Simulation summary

Formula  Space group  System  Method  Remark  Result
amorphous In-Zn oxide (In:Zn = 5:1)  -  In atom (bonded to 4 O; to 5 O without the defect; 2.82 Å from the defect) at an O vacancy (charge 0; the missing O was bonded to 3 In; nearest metals In at 2.3 Å, In at 2.3 Å, In at 2.4 Å, In at 2.8 Å and In at 3.2 Å)  r²SCAN  such values missed their lab check, which had only other elements; a learned potential made the glass  ¹¹⁵In C_Q 325 MHz; asymmetry parameter η of the electric field gradient tensor 0.20
HBr adsorbed on Si/Ti-terminated C54-TiSi2(131) (axes a < b < c)  -  -  rev-vdW-DF2  some starts fell apart, so it may be short-lived  net atoms-in-molecules (AIM) charge of the adsorbate 0.00 e; adsorption-induced work function change at a coverage of one adsorbate per 1.11 nm² -0.41 eV
SiO2/strained-Si0.5Ge0.5(001) (in-plane lattice constant of Si)  -  O atom (bonded to 2 Si at 1.60 to 1.64 Å with an angle of 145°; 3.2 Å from the defect's centre; 0.8 Å into the amorphous SiO2 from the interface) at a Si dangling bond (backed by two Si and one Ge, a model of the Pb1 centre) (charge -1; 0.7 Å into the Si0.5Ge0.5 from the interface) in a stack  r²SCAN ΔSCF on HSE06 geometries  atoms' shifts narrowly missed their lab check; one small model of the interface; the alloy is an ordered stand-in  O 1s binding energy shift with respect to the same atom without the defect -0.70 eV
4H-SiC  -  S_{C}–v_{C} complex, on the hexagonal site of C and the hexagonal site of C, net spin 1 μB at charge +1 and 0 μB at charge 0  HISS  such values missed their lab check  vertical photoluminescence energy for electron capture at charge +1 1.07 eV; vertical excitation energy from the defect level to the CBM, initial charge state 0 2.30 eV; E_em for hole capture at q = 0 (vertical, if radiative) 1.39 eV; vertical photoionisation energy for hole release from charge state +1 2.61 eV
initially bare Ta(110), after adsorbing 3.3 Cl per nm²  -  reaction 1/2 Cl2(g) → Cl(surface), 0.92 nm² cell  RPBE//r²SCAN+rVV10  r2SCAN+rVV10 missed its lab check  mean ΔE_rxn from zero up to this coverage -2.97 eV; interval-averaged reaction energy (coverage from 1.1/nm² to the current coverage) -3.00 eV
product complex of the gas-phase reaction Hf(CH3)2Cp2 + Si(OH)3(Si(OH)3) → Hf(Si(OH)3)(CH3)Cp2 + Si(OH)3(CH3)  -  singlet; second reactant: a molecular model of an oxygen vacancy, which is an Si-Si bond; surface modeled: silica  PW6B95-D3(BJ)//ωB97X-D3(BJ)  not checked against measurements  ΔH(298 K) relative to separated reactants -100.6 kJ mol⁻¹
monoclinic HfO2  -  La_{Hf}–S_{O} complex, charge +1, on the O site with 3 Hf at 2.04 to 2.14 Å  r²SCAN  such values missed their lab check  initial-state O 1s core-level binding energy shift relative to the pristine crystal for an atom 3.2 Å from the defect center 0.37 eV; initial-state O 1s core-level binding energy shift relative to the pristine crystal for an atom 3.3 Å from the defect center 0.19 eV; initial-state O 1s core-level binding energy shift relative to the pristine crystal for an atom 3.8 Å from the defect center 0.40 eV; initial-state O 1s core-level binding-energy shift relative to the perfect crystal (single atom 3.9 Å from the defect center, lower value of the 2 inequivalent sites at that distance) -0.10 eV; initial-state chemical shift of the oxygen 1s binding energy, referenced to the perfect lattice, for the atom with the higher value of 2 distinct kinds lying 3.9 Å from the centre of the defect 0.01 eV; initial-state O 1s core-level binding energy shift relative to the pristine crystal for an atom 4.1 Å from the defect center 0.23 eV
Si–O bond hydrolysis of Si(OH)F2-OH in water  -  3 further explicit waters, in pure water, associative path  r²SCAN-D4/SMD//B3LYP-D4  this method missed its lab check  G(reactant complex) − G(separated reactants) at 25 °C -1.4 kJ mol⁻¹; Gibbs free energy of the first intermediate (adduct) relative to the separated reactants at 25 °C 12.8 kJ mol⁻¹; ΔG‡(TS2, H transfer) measured from the separated reactants at 25 °C 17.1 kJ mol⁻¹; Gibbs free energy of the second intermediate (adduct) relative to the separated reactants at 25 °C 18.1 kJ mol⁻¹; ΔG(separated reactants → H-transfer TS3) at 25 °C 16.9 kJ mol⁻¹; relative free energy ΔG of the adduct INT3 at 25 °C with the separated reactants as reference 13.5 kJ mol⁻¹
amorphous gallium-zinc oxide (1:5 Ga:Zn)  -  O atom (of a hydroxyl; neighbours Zn at 1.95 Å (which has 4 O), Zn at 2.00 Å (4 O); H at 0.983 Å; 0.98 Å from the defect) at interstitial H (charge +1; as a hydroxyl; nearest metals Zn at 2.4 Å, Zn at 2.6 Å, Zn at 3.1 Å, Ga at 3.1 Å and Zn at 3.1 Å)  r²SCAN  not checked against measurements; a learned potential made the glass; without the cell's charged background, about 0.2 eV higher per unit of positive charge; with the core hole its sign may differ  O 1s binding energy shift in the initial-state approximation, relative to the O mean in the pristine film 0.60 eV; defect-induced initial-state shift in the O 1s binding energy of the same atom 1.01 eV
bare GaN(10-10)  -  band of the rock of CH3 bonded to N (mixed with the antisymmetric deformation of CH3 bonded to N; the highest in wavenumber of 3 such; 4 modes per cell) at the reacting site after the step Hf(NMe2)4 → Hf(NMe2)3* + NMe2*, 1.0 nm² cell  rev-vdW-DF2  the product may have lower forms  harmonic freq. (intensity-weighted avg.) 1223 cm⁻¹
pristine Ru(0001) slab  -  band of the Ru-C stretch of C bonded to O and Ru (one mode per cell) at the reacting site after the step Ni(CO)4 → Ni(CO)3* + CO*, 1.0 nm² cell  GGA-PBEsol  such values missed their lab check in r2SCAN+rVV10; the product may have lower forms  harmonic vibrational frequency 493 cm⁻¹
amorphous SiO2 surface model (OH coverage = 4.1 nm⁻²)  -  band of the antisymmetric deformation of CH3 bonded to Si (4 modes per cell) at the reacting site after the step O-H* + SiMe3(NEt2) → O-SiMe2(NEt2)* + CH4, 1.5 nm² cell  rev-vdW-DF2  such values missed their lab check in r2SCAN+rVV10; one small patch, and a learned potential made the glass; the product may have lower forms  harmonic freq. (intensity-weighted avg.) 1401 cm⁻¹
polar orthorhombic (Pca21) Hf0.25Zr0.75O2 with Ge on 3.12% of the cation sites  -  stress-free, one quasi-random Zr24Hf7GeO64 cell, lowest unconstrained path found for polarization reversal in 32 formula units  r²SCAN+rVV10  -  V_TS per cation 33.76 Å3; calculated band gap E_g (at the transition state) 4.64 eV
α-AlF3(01-12) with one extra AlF3 formula unit  -  ligand transfer F* + Hhfac → hfac* + HF, which hands hfac to the added Al atom (originally bonded to 5 F), 1.92 nm² cell  transition-state theory on rev-vdW-DF2//r²SCAN+rVV10  r2SCAN+rVV10 missed its lab check on barriers; a higher saddle may lie on the way; a lower path may exist; the barrier may be largely the molecule's release from another site; the products lie above the transition state  log10 of the surface reaction rate constant in s⁻¹ at 150 °C, from the adsorbed state -11.2; log10 of the surface reaction rate constant in s⁻¹ at 250 °C, from the adsorbed state -6.6; log10 of the surface reaction rate constant in s⁻¹ at 350 °C, from the adsorbed state -3.5
TiSi2O6 (amorphous)  -  one Kr atom, at one cell's lowest site, centred 3.05 Å from the nearest atom of the undisturbed glass, closest contact Kr to O 3.16 Å, at rest  r²SCAN+rVV10  a learned potential made the glass  harmonic vibrational frequency of the guest's highest mode with the glass atoms frozen 80 cm⁻¹; 2nd highest harmonic normal-mode frequency of the gas species with the glass network fixed 50 cm⁻¹; rigid-host harmonic frequency ω of guest mode 3 (in descending order of frequency) 40 cm⁻¹
clean (-111)-oriented monoclinic ZrO2 surface  -  Co atom (in C12H10Co2O6; bonded to 6 C and Co) of reacted dicobalt hexacarbonyl tert-butylacetylene (rearranged), coverage 0.75 per nm²  r²SCAN+rVV10  other products may be lower  shortest Co-C bond distance 1.75 Å; largest bond length d(Co–C) 2.31 Å; interatomic distance between bonded Co atoms 2.46 Å; height h above the top non-H atom of the adsorbate-free slab 3.0 Å
an extra Mo atom in amorphous WO3  -  charge +6, mean over cells' lowest sites  r²SCAN  this method missed its lab check; a learned potential made the glass  distance between Mo and the closest atom 1.71 Å
(30-32)/(30-32) symmetric tilt interface with common [1-210] axis between two grains of hcp Hf  -  -  r²SCAN  not checked against measurements  single-crystal cleavage work parallel to the boundary planes 4.00 J m⁻²
orthorhombic Hf0.5Zr0.5O2 (space group Pbca, antipolar)  -  clamped to the polar phase's (011) plane at -2% biaxial strain, in its own lowest orientation, one quasi-random Hf16Zr16O64 cell  r²SCAN  not checked against measurements  pseudocubic short-axis length 5.029 Å; intermediate edge length of the pseudocubic cell 5.070 Å; longest pseudocubic lattice constant 5.161 Å
the reaction AlCl2F* → AlCl2* + F* on Al/Ir-terminated IrAl(110) precovered with 11.7 F per nm²  -  1.02 nm² cell  harmonic transition-state theory on RPBE//rev-vdW-DF2  the surface itself rearranges; an adsorbed state may be short-lived; the layer has a lower arrangement that the search missed; the layer rearranges into a higher form than its reference, and a lower one may exist; may include a further rebuilding of the surface; only an estimate, as no saddle converged; may be too fast, as any rise to the separated fragments isn't counted  log10(k_f/s⁻¹) at 200 °C -0.4; log10(k_f/s⁻¹) at 300 °C 2.1; log10(k_f/s⁻¹) at 400 °C 3.8
a single Hf adatom on bare NiAl(110)  -  -  transition-state theory on RPBE with r²SCAN+rVV10's prefactor  the same calculation in r2SCAN+rVV10 missed its lab check on barriers  hopping rate per path in the second easiest direction at 25 °C 0.29 s⁻¹; hopping rate per path in the second easiest direction at 100 °C 110 s⁻¹; hopping rate per path in the second easiest direction at 250 °C 100000 s⁻¹; hopping rate per path in the second easiest direction at 400 °C 4.5e+06 s⁻¹
amorphous gallium-zinc oxide (1:1 Ga:Zn)  -  O atom (bonded to 1 Ga and 2 Zn; 3.12 Å from the defect) at an O vacancy (charge 0; the missing O was bonded to 2 Ga and 1 Zn; nearest metals Ga at 1.4 Å, Zn at 1.9 Å, Ga at 2.0 Å, Ga at 3.3 Å and Ga at 3.4 Å)  r²SCAN  such values missed their lab check; a learned potential made the glass  NQCC C_Q for ¹⁷O -3.24 MHz; asymmetry parameter η of the electric field gradient tensor 0.80
theta-Al2O3  C2/m  Hf on Al's site next to interstitial H, charge +1, spin 1/2, on the Al site with 6 O at a mean 1.93 Å, about Cs symmetry, nucleus: Hf with 6 O at 2.02 to 2.22 Å and 1 H at 2.48 Å, part of the defect, 2.48 Å from the atom with the most spin  r²SCAN on HSE06 geometries  this charge is never the stable one  spin density integrated over the atom's Voronoi cell 0.182 electrons
gaseous IrCp(CO)(OH2)  -  name: aqua(carbonyl)(cyclopentadienyl)iridium  binary-encounter-Bethe (BEB) theory on G0W0 levels//ωB97X-D3(BJ)  not checked against measurements  electron-impact total ionization cross section (TICS) at 8 eV 0.675 Å²; electron-impact total ionization cross section (TICS) at 10 eV 2.11 Å²; electron-impact total ionization cross section (TICS) at 12 eV 3.97 Å²; electron-impact total ionization cross section (TICS) at 15 eV 6.87 Å²; electron-impact total ionization cross section (TICS) at 20 eV 12.2 Å²; electron-impact total ionization cross section (TICS) at 30 eV 19.6 Å²
Rh  Fm-3m, no. 225  random distribution of V on the Rh sublattice, 2.9 per 100 lattice sites, atoms at rest, averaged over directions  PBEsol + Kubo-Greenwood  -  residual resistivity ρ_0 7.0 uOhm cm; specific residual resistivity of the defects ρ_0/c 2.4 μΩ cm per % of sites
MoCl5 on the fully Si–H terminated Si(110) surface  -  coverage 0.80 per nm², intact  r²SCAN+rVV10  the gap nearly closes, so it's sensitive to the cell and method  shortest nonbonded distance from Mo of the adsorbed species to H of the substrate surface 2.94 Å; largest change in molybdenum-chlorine bond length on adsorption 0.077 Å
cubic Y2O3  -  Co_{Y} defect, on the Y site with 6 O neighbours at a mean 2.28 Å, net spin 4 μB at charge 0 and 3 μB at charge -1  DD-r²SCAN  -  ΔQ (0/-1) 1.97 amu^½ Å; maximum ionic displacement between the 0 and -1 charge states 0.25 Å
NiSi2  Fm-3m, no. 225  fluorite-type structure, in tension along [100], other stresses relaxed  r²SCAN  -  volume change at 30% tensile strain 10.5 %; volume change at 32.5% tensile strain 11.5 %; volume change at 35% tensile strain 12.7 %; volume change at 37.5% tensile strain 13.8 %
single Si vacancy in the near-interface region of Si3N4 on (001)-oriented Si  -  3.8 Å into the Si from interface 1, at a site bonded to 4 Si  HISS  one site in one model; shallow levels aren't counted; the defect moves or rebonds away from this site; includes a wider rearrangement of the stack; the carrier is trapped on other atoms nearby; its rebonding leaves an atom further out short of a bond  preferred charge state for a Fermi level at the Si valence-band edge 2 e; equilibrium defect charge for the Fermi level at E_C of Si -2 e
2H-MoTe2  P63/mmc  Er on Mo's site  G0W0@r²SCAN + r²SCAN+rVV10 relaxation energies  a charge may not be stable; not converged with the cell's size; not checked against measurements; 4f levels left out  ε(2-/3-) − E_v 1.03 eV
SiH3 adsorbed on Ru/Si-terminated CsCl-type RuSi(110) precovered with 2.1 tmm per nm²  -  0.97 nm² cell, tmm: trimethylenemethane  rev-vdW-DF2  -  net atoms-in-molecules (AIM) charge of the adsorbate 0.05 e; ΔWF on adsorption 0.00 eV; ω_max of the adsorbate (harmonic) 2082 cm⁻¹
dopant–vacancy pair (Mn on Ti, vacancy on O) at the 180° domain wall parallel to (100) in tetragonal BaTiO3  -  with a and b clamped to SrTiO3, charge 0, defect at (0.5, 0.5, 0.5) and (0.5, 0.5, 0) of the non-polar parent's cell, one defect per 65 Å² of wall, wall moving held flat  r²SCAN+rVV10  not checked against measurements  DW migration barrier, defect-free, same wall area 0.321 eV